Computed values

Calculations on a (101)-oriented surface of Co2Fe6N in I4/mmm (d_slab = 8.2 Å) with hybrid DFT (HSE06) (remark: doubtful: it includes the strain energy of another functional's geometry) yield a surface energy of 2.10 J m-2.

With hybrid DFT (HSE06), we obtain for a (10-11)-oriented surface of Ga2Fe3 in R-3m (d_slab = 6.7 Å) (remark: doubtful: it includes the strain energy of another functional's geometry) a surface energy of 1.21 J m-2.

With EAM (force field), we obtain for a (110)-oriented surface of Ni5Fe in Pmmm (d_slab = 4.0 Å) a surface energy of 1.63 J m-2.

With DFT (r2SCAN), we obtain for a (100)-oriented surface of Ni3Ta2 in P4/nmm (d_slab = 9.4 Å) a surface energy of 3.14 J m-2.

Calculations on a (100)-oriented surface of YB2C in Pbam (d_slab = 6.7 Å) with DFT (PBEsol) yield a surface energy of 2.57 J m-2.

With DFT (PBEsol), we obtain for a (110)-oriented surface of AgPdSc2 in Fm-3m (d_slab = 4.7 Å) a surface energy of 1.23 J m-2.

With r2SCAN-L, we obtain for a (110)-oriented surface of Al2Co3Mo in P4/mmm (d_slab = 9.7 Å) (remark: doubtful: it includes the strain energy of another functional's geometry) a surface energy of 2.50 J m-2.

With HSEsol, we obtain for the (110) surface of Ti2MoCu in Fm-3m (8.7 Å film) (remark: doubtful: it includes the strain energy of another functional's geometry) a surface energy of 2.40 J m-2.

With MACE-MPA-0 (machine-learned potential), we obtain for a (010)-oriented surface of In5ZnPd6 in C2/m (d_slab = 6.8 Å) a surface energy of 0.65 J m-2.

With optB86b-vdW, we obtain for a (101)-oriented surface of Pd4Si in P4/nbm (d_slab = 9.1 Å) (remark: doubtful: it includes the strain energy of another functional's geometry) a surface energy of 1.75 J m-2.

With hybrid DFT (HSE06), we obtain for a (11-20)-oriented surface of PdCs2TeO6 in P-3m1 (d_slab = 12.8 Å) a surface energy of 0.24 J m-2.

With rSCAN, we obtain for a (110)-oriented surface of ordered MgS0.5Se0.5 in I-42d (d_slab = 12.3 Å) (remark: doubtful: it includes the strain energy of another functional's geometry) a surface energy of 0.59 J m-2.

Calculations on a (010)-oriented surface of SnPb4S4Se in Imm2 (d_slab = 5.9 Å) with DFT (PBEsol) yield a surface energy of 0.16 J m-2.

With DFT (PBEsol), we obtain for a (100)-oriented surface of ordered Sn0.5Ge0.5O2 in I41md (d_slab = 9.8 Å) (remark: doubtful: the cell isn't fully relaxed) a surface energy of 1.03 J m-2.

Calculations on the (101) surface of MgLa3Y2 in P4/mmm (10.6 Å film) with DFT (r2SCAN) (remark: doubtful: it includes the strain energy of another functional's geometry) yield a surface energy of 0.90 J m-2.

Calculations on a (001)-oriented surface of ordered Ge0.5Si0.5O2 in P-421m (d_slab = 11.2 Å) with DFT (LDA) (remark: doubtful: it includes the strain energy of another functional's geometry) yield a surface energy of 2.89 J m-2.